Formula; Symmetry; System; Functional; Remark; Result; measured
Ti₂Fe₃S₄; Cm, no. 8; -; PBEsol; -; enthalpy of formation -0.8 eV/atom; -
CaN₆; P2₁/m, no. 11; -; HSE06; -; atomic volume 14 Å3/atom; -
Nb3Se2Te4; P3m1; -; BEEF-vdW; -; density of states within about 0.2 eV of the Fermi energy 1.114 states/eV per atom; -
Ti3Au; P4/mmm; +1% biaxial strain in the (001) plane; EAM (force field); doubtful: it relaxed to a cell whose proportions differ from the given one's by over 8%; "strain energy 0.665 meV/atom; ⟨σ_∥⟩ (tension positive) 0.625 GPa"; -
MgV2O6; C2/m; -; AM05; -; enthalpy of formation -2.6 eV/atom; formation enthalpy = -526.19 kcal/mol (298 K)
CaZrIr₂; P4/mmm, no. 123; -; SOGGA; -; bulk modulus K 134 GPa; -
β-SrHN; -; -; GW (G₀W₀@PBE); -; calculated minimum direct energy gap 3.250 eV; -
AgScSiSe₄; I4̄, no. 82; -; RS-DDH; -; calculated bandgap 2.5 eV; -
SrIn₂I₄; C2/m, no. 12; ε_biax = -2.4% in the (010) plane; r²SCAN; -; calculated bandgap 2.4 eV; -
Fe₅Al₄Si; P4/mmm, no. 123; (110) in-plane biaxial strain of +3%, no out-of-plane cell relaxation; HSE06; doubtful: the cell isn't fully relaxed; calculated bandgap 0.0 eV; -
Au₃InAl₂; P4/mmm, no. 123; -; optB88-vdW; -; density of states within about 0.2 eV of the Fermi energy 0.361 states/eV per atom; -
Mg₂Zn₂STe₃; Pmm2, no. 25; -; DD-r2SCANH+SOC; -; calculated bandgap 2.5 eV; -
Mg₂RuGa₃; R3̄m, no. 166; -; PBEsol; -; "basal-plane ρλ 14.75 10⁻¹⁶ Ω m²; (ρλ)_c 18.86 10⁻¹⁶ Ω m²; Poisson's ratio (Hill) 0.251; speed of sound (longitudinal, polycrystalline) 5.507 km s⁻¹; isotropic aggregate V_S 3.176 km s⁻¹; Debye temperature Θ_D from the average sound velocity 414.2 K"; -
LaNi₂P₂; I4/mmm, no. 139; ε_biax = -1% in the (001) plane; PBEsol+DMFT; -; "maximum long-time d-shell magnetic moment in the paramagnetic phase 0.048 Bohr magnetons; largest equal-time local magnetic moment of any d shell 0.994 Bohr magnetons; quasiparticle mass enhancement 1.158"; -
Rb₄I₃BrF₄; Amm2, no. 38; +1.5% [001] uniaxial strain; r2SCAN+D3(BJ)-ATM; -; atomic volume 29 Å3/atom; -
TaTiMoRh; P4mm, no. 99; -; PBEsol; -; bulk resistivity at room temperature 20 micro-ohm cm; -
BaZnNiGa; R3m; -; r²SCAN; -; "phonon-limited in-plane resistivity ρ_ab at 300 K 24.50 micro-ohm cm; c-axis electron-phonon resistivity at 300 K 136.4 micro-ohm cm; total EPC strength λ 0.525; average distance an electron travels between collisions at 300 K 5.353 nm"; -
PbHg₃S₂Te₂; Amm2, no. 38; -; r²SCAN; -; enthalpy of formation -0.2 eV/atom; -
Pb₂GaNbO₆; P4/mmm, no. 123; -; HSE06; doubtful: it includes the strain energy of another functional's geometry; enthalpy of formation -1.9 eV/atom; -
Mg₂HgZnSe₄; P4̄m2, no. 115; -; PBEsol; without LO-TO splitting; highest Γ-point phonon frequency 322 cm-1; -
chalcopyrite copper indium diselenide; -; -; PBEsol; -; "a-axis length 5.767 Å; c 11.61 Å; mass per unit volume 5.786 g/cm3; mean NN distance 2.452 Å; average distance between In and its 4 nearest neighbours 2.619 Å"; a = 5.782, c = 11.564 Å (chalcopyrite), density = 5.77 g/cm³ (chalcopyrite)
Cs₃RbNa₄Se₂Te₂; I4mm, no. 107; -; PBEsol; -; ε_s 9; -
Y₂TiRh₃; P4/mmm, no. 123; -; HSE06; -; calculated bandgap 0.0 eV; -
Na₃MnH₆; R3̄, no. 148; ε_biax = -2.4% in the (112̄0) plane; HSE06; -; atomic volume 10 Å3/atom; -
IrCo₂Al₂Ga; I4/mmm, no. 139; -; HSE06; doubtful; atomic volume 12 Å3/atom; -
RbO2Cl; Cmcm; -1% biaxial strain in the (001) plane; N12-SX; -; calculated bandgap 4.4 eV; -
W₂MoAl; P4₂/mmc, no. 131; -; PET-OMAD-S (machine-learned potential); -; bulk modulus K 242 GPa; -
ordered Zr₀.₅Ti₀.₅Zn₂; F4̄3m, no. 216; -; PBEsol; -; atomic volume 15 Å3/atom; -
BaZn₂GeAs; I4mm, no. 107; -; LDA; -; enthalpy of formation -0.5 eV/atom; -
VFe₄AlSn₂; R3̄m, no. 166; -; PBEsol; -; bulk modulus K 207 GPa; -
BaSrMgB₂S₆; Cm, no. 8; -; optB88-vdW; doubtful: it includes the strain energy of another functional's geometry; alloy formation enthalpy from the C2/m parent compounds Ba₂MgB₂S₆ and Sr₂MgB₂S₆ 2.452 meV/atom; -
Cd₄ZnSTe₄; R3m, no. 160; ε_biax = -1% in the (112̄0) plane; r²SCAN; without LO-TO splitting; highest Γ-point phonon frequency 274 cm-1; -